Al5As3S3 [Pmm2] | r2SCAN meta-GGA | max. longitudinal piezo coefficient e 0.17 C/m2 | maximum longitudinal piezoelectric coefficient d33* 2.9 pC/N | maximum piezoelectric strain constant in shear 7.3 pC/N | magnitude of the hydrostatic piezoelectric coefficient dh 0.1 pC/N | highest longitudinal piezoelectric coefficient g 39.5 mV m/N | highest electromechanical coupling constant K² (thickness mode) 0.4 %
Ga-1212 GaCu₂EuSr₂O₇ | r2SCAN meta-GGA | Sr RMS displacement per axis at 298 K 0.087 Å | Eu RMS displacement per axis at 298 K 0.065 Å | Cu RMS displacement per axis at 298 K 0.072 Å | Ga RMS displacement per axis at 298 K 0.075 Å | O RMS displacement per axis at 298 K 0.090 Å
CuInGeSe4 [I-4] | r2SCAN and r2SCAN+rVV10 | εs 11.1
VMgSi₂O₆ [C2/c] | r2SCAN+U and HSE06 | electronic dielectric constant 2.90 | lattice contribution to the static dielectric constant 3.31 | refraction index 1.70 | optical birefringence 0.016 | normal-incidence reflectivity from ε∞ 0.068 | electronic contribution to the polarizability 10.3 Å³ per formula unit
NiC4N6 [P42/mnm] | r2SCAN meta-GGA (remark: without LO-TO splitting) | top zone-centre optical mode 2348 cm⁻¹
mullite-type Al₄Bi₂O₉ | r2SCAN meta-GGA | conduction-band Fröhlich electron–phonon coupling constant 2.05 | e⁻ polaron binding energy 139 meV | m*_pol (electron) 0.90 m_0 | Fröhlich α (holes) 4.00 | hole-polaron binding energy Eb 278 meV | average LO phonon energy 66 meV
InSr₂F₇ [P2₁/c], electron transport | HSE06 + SOC | peak thermoelectric power factor per relaxation time at 300 K 3.0 ×10¹⁰ W/(m K² s) | peak thermoelectric power factor per relaxation time at 600 K 8.9 ×10¹⁰ W/(m K² s) | peak thermoelectric power factor per relaxation time at 900 K 16 ×10¹⁰ W/(m K² s)
La2NCl3 [Ibam] | r2SCAN meta-GGA | formation enthalpy -2.55 eV/atom
Y3MnGaS7 [P63] | r2SCAN and HSE06 | max. longitudinal piezo coefficient e 1.21 C/m2 | maximum longitudinal piezoelectric coefficient d33* 14.9 pC/N | maximum piezoelectric strain constant in shear 14.4 pC/N | magnitude of the hydrostatic piezoelectric coefficient dh 7.8 pC/N | highest longitudinal piezoelectric coefficient g 88.9 mV m/N | highest electromechanical coupling constant K² (thickness mode) 8.7 %
Dy3CuSiS7 [P63] | r2SCAN meta-GGA | k²_max (thickness-shear mode) 15.5 % | maximum clamped-film piezoelectric constant e31,f 1.33 C/m2 | maximum energy harvesting figure of merit 10.3 GPa
cadmium germanium phosphide chalcopyrite | r2SCAN meta-GGA | pressure coefficient of the highest-frequency mode 7.6 cm-1/GPa | Grueneisen coefficient of the highest-lying vibrational mode 1.46 | smallest Gruneisen parameter of phonon modes at 50 cm-1 and above -1.1 | bulk modulus B 74 GPa
InSnVF6 [P1] | r2SCAN+U+rVV10 and HSE06 (remark: signs depend on the cell's orientation) | piezoelectric coefficient e31 0.06 C/m2 | piezoelectric coefficient e32 -0.32 C/m2 | piezoelectric coefficient e33 -0.13 C/m2 | piezoelectric coefficient e34 0.00 C/m2 | piezoelectric coefficient e35 0.26 C/m2 | piezoelectric coefficient e36 0.07 C/m2